Within rev-vdW-DF2//r2SCAN+rVV10, the reaction SiH3(g) + H* → SiH4(g) (abstraction by a radical) at a surface Si atom at a step's edge on H-terminated Si(001)-(2×1) with nonrebonded SB steps (lateral cell area of 4.73 nm²) (remark: not checked against measurements; the surface has already gained unpaired spins) is found to have an energy of adsorption before reaction, with negative values for bound states of -0.50 eV.
Within rev-vdW-DF2//r2SCAN+rVV10, the reaction N-H* + AlMe3 → N-AlMe2* + CH4 (first ligand exchange) on NH2-covered α-cristobalite SiO2(101) (coverage 4.9 nm⁻²) (lateral cell size 1.63 nm²) (remark: not checked against measurements; the surface is metastable, as it has a lower form) is found to have an energy change on reactant adsorption (adsorbed minus separated) of -1.41 eV, a reaction energy with reactants and products at infinite separation of -1.44 eV, a reaction energy ΔE at the best site sampled, with reactants and products at infinite separation of -2.02 eV, a reaction energy ΔE from non-interacting reactants to adsorbed products, desorption not included of -1.64 eV and a gaseous product desorption energy of 0.20 eV.